Computed values

r²SCAN run on BaAg2Zn2 [I4/mmm, No. 139], mercury-on-zinc substitution (Hg_{Zn}), substituted fraction x = 1/10 finished: density of states within about 0.4 eV of the Fermi level = 0.467 states/eV per atom
r2SCAN+rVV10 run on MnAl12 [Im-3], Fe substituting for Mn, 1 in 4 finished: density of states within about 0.4 eV of the Fermi level = 0.273 states/eV per atom
vdW-DF-cx run on Y2Sc2Ge2N [I4/mmm, No. 139] finished: density of states within about 0.4 eV of the Fermi level = 0.630 states/eV per atom
GGA-PBEsol run on Zr6CoGa2 [P-62m, No. 189], tantalum-on-zirconium substitution (Ta_{Zr}) (14-fold site), with 16.7% tantalum finished: density of states within about 0.4 eV of the Fermi level = 0.996 states/eV per atom
rev-vdW-DF2 run on MgScRhPt [F-43m], neutral Pt vacancy, 32-atom cell finished: density of states within about 0.4 eV of the Fermi level = 0.455 states/eV per atom
r²SCAN run on Cu3Sn [P63/mmc, No. 194], platinum-on-copper substitution (Pt_{Cu}), with 16.7% platinum finished: density of states within about 0.4 eV of the Fermi level = 0.332 states/eV per atom
SCAN+rVV10 run on Nb9Te16Se2 [Cm], middle pair finished: density of states within about 0.4 eV of the Fermi level = 0.436 states/eV per atom
r2SCAN+SOC run on Y3GeC [Cmcm, No. 63] finished: density of states within about 0.4 eV of the Fermi level = 0.663 states/eV per atom
SOGGA11 run on copper aluminate [I41/amd, No. 141] finished: density of states within about 0.4 eV of the Fermi level = 0.500 states/eV per atom, spin polarisation near the Fermi level = -71.77 %, largest spin moment on one atom = 0.678 μB
MS0 run on Hf3VAl2C2 [P3m1, No. 156], neutral vacant vanadium site (Va_{V}), 32-atom supercell finished: density of states within about 0.4 eV of the Fermi level = 0.365 states/eV per atom
vdW-DF3-opt2 run on NbC [P63/mmc], neutral Nb vacancy (site 1 of 2), 48-atom cell finished: density of states within about 0.4 eV of the Fermi level = 0.347 states/eV per atom
GGA-PBEsol run on VCo3 [Pm-3m], Al substituting for V, 1 in 8 finished: density of states within about 0.4 eV of the Fermi level = 1.102 states/eV per atom
HSE run on Mo2VO6 [P42/mnm], neutral O vacancy (site 1 of 2), 36-atom cell finished: density of states within about 0.4 eV of the Fermi level = 0.081 states/eV per atom, spin polarisation near the Fermi level = 63.06 %, net spin moment of the cell = 10 μB, largest spin moment on one atom = 1.533 μB
r2SCAN+rVV10 run on V11Fe [C2/m], neutral V vacancy (site 1 of 5), 24-atom cell finished: density of states within about 0.4 eV of the Fermi level = 1.283 states/eV per atom
optB86b-vdW run on SrCuAuSn2 [P1, No. 1] finished: density of states within about 0.4 eV of the Fermi level = 0.398 states/eV per atom
HSE run on Ag3Cu2InSn2 [Pm], Cd substituting for Ag (next to 2 Ag, 4 Cu, 2 In and 3 Sn), 1 in 12 finished: density of states within about 0.4 eV of the Fermi level = 0.262 states/eV per atom
HISS run on Sc2Rh5B2Si [P4/mbm, No. 127], antimony-on-silicon substitution (Sb_{Si}), substituted fraction x = 1/4 finished: density of states within about 0.4 eV of the Fermi level = 0.162 states/eV per atom
optB88-vdW run on HfIrGe [Pnma, No. 62], neutral iridium self-interstitial (Ir_{i}), 24-atom supercell finished: density of states within about 0.4 eV of the Fermi level = 0.408 states/eV per atom
r²SCAN run on Ti4IrAu [P4/mmm, No. 123] finished: density of states within about 0.4 eV of the Fermi level = 0.505 states/eV per atom
HSE run on Ba2SrCa [P4mm, No. 99], neutral antisite barium on the strontium sublattice (Ba_{Sr}), 32-atom supercell finished: density of states within about 0.4 eV of the Fermi level = 1.113 states/eV per atom
GGA-PBEsol run on Cu3AsS4 [P-43m, No. 215], antimony-on-sulfur substitution (Sb_{S}), substituted fraction x = 1/16 finished: density of states within about 0.4 eV of the Fermi level = 0.411 states/eV per atom
r²SCAN run on D019 Ni3Sn, lutetium-on-tin substitution (Lu_{Sn}), substituted fraction x = 1/6 finished: density of states within about 0.4 eV of the Fermi level = 0.828 states/eV per atom
r²SCAN run on Ca20PbSb11 [Amm2, No. 38] finished: density of states within about 0.4 eV of the Fermi level = 0.247 states/eV per atom
GGA-PBEsol run on MnNi5Ga2 [Fmmm] finished: density of states within about 0.4 eV of the Fermi level = 0.796 states/eV per atom, spin polarisation near the Fermi level = 8.78 %, largest spin moment on one atom = 3.272 μB
GGA-PBEsol run on tungsten [Pm-3n, No. 223] finished: density of states within about 0.4 eV of the Fermi level = 0.441 states/eV per atom
r²SCAN run on MoSi5C6 [P3m1, No. 156], neutral vacant silicon site (Va_{Si}) (site 1 of 5), 48-atom supercell finished: density of states within about 0.4 eV of the Fermi level = 0.193 states/eV per atom
r²SCAN run on BaSr [P63/mmc, No. 194], neutral vacant barium site (Va_{Ba}), 36-atom supercell finished: density of states within about 0.4 eV of the Fermi level = 1.496 states/eV per atom
GGA-PBEsol run on PdAl2 [Pnma, No. 62] finished: density of states within about 0.4 eV of the Fermi level = 0.247 states/eV per atom
r²SCAN run on Ti2In [P63/mmc, No. 194], neutral carbon interstitial (C_{i}), 36-atom supercell finished: density of states within about 0.4 eV of the Fermi level = 1.065 states/eV per atom
HSE03+SOC run on Ta8SbS15 [P3m1, No. 156] finished: density of states within about 0.4 eV of the Fermi level = 0.490 states/eV per atom
r²SCAN run on IrNi3Ge2 [Pmc21, No. 26], neutral vacant germanium site (Va_{Ge}) (next to 4 Ir and 5 Ni), 24-atom supercell finished: density of states within about 0.4 eV of the Fermi level = 0.679 states/eV per atom
HSE run on Y5Rh2Sn [Fmmm], neutral Sn vacancy, 32-atom cell finished: density of states within about 0.4 eV of the Fermi level = 0.723 states/eV per atom